Calculated properties

* CaMg3Zn8 (P3m1): r²SCAN formation energy from the elements -0.20 eV atom⁻¹
* AgCoAsO4 (I-4): r2SCAN+U formation energy from the elements -1.18 eV atom⁻¹
* CeSc2I6 (C2/m): r2SCAN+rVV10 formation energy from the elements -1.36 eV atom⁻¹
* La4As2N2Se (C2/m): r2SCAN+rVV10 formation energy from the elements -1.71 eV atom⁻¹
* Sc2ZrRu5B2 (P4/mbm): r²SCAN formation energy from the elements -0.59 eV atom⁻¹
* SrCdAsF (P4/nmm): r²SCAN formation energy from the elements -2.06 eV atom⁻¹
* LaY2Pt2 (P4/mbm): r²SCAN formation energy from the elements -1.03 eV atom⁻¹
* Hf3Zr3NiSn2 (P-62m): r²SCAN formation energy from the elements -0.48 eV atom⁻¹
* Y2NiIr2 (Immm): r²SCAN formation energy from the elements -0.71 eV atom⁻¹
* Cs2ScV3F12 (R-3m): r2SCAN+U formation energy from the elements -3.41 eV atom⁻¹
* AgPdSe2 (R-3m): r²SCAN formation energy from the elements -0.22 eV atom⁻¹
* BaAu2Al3 (Cmcm): r²SCAN formation energy from the elements -0.52 eV atom⁻¹
* Ba3SeS2 (C2/c): r2SCAN+rVV10 formation energy from the elements -2.42 eV atom⁻¹
* Bi2HgPuO8 (Cmmm): r²SCAN formation energy from the elements -1.44 eV atom⁻¹
* Sc2Pt (P-62m): r²SCAN formation energy from the elements -0.99 eV atom⁻¹
* Rb2Po (Fm-3m): r2SCAN+rVV10 formation energy from the elements -1.06 eV atom⁻¹